Computed values

## rutile SnO2, Mo_Sn, charge +1, spin 1/2, about D2h symmetry, nucleus: Sn with 6 O at 2.06 to 2.11 Å, 3.73 Å from the atom with the most spin, mean of 4 alike
PBEsol on HSE06 geometries results
remark: the isotropic part lacks core polarization
¹¹⁹Sn isotropic hyperfine parameter: -34.9 MHz
axial component b of the tin-119 hyperfine tensor (A∥ = A_iso + 2b): -5.11 MHz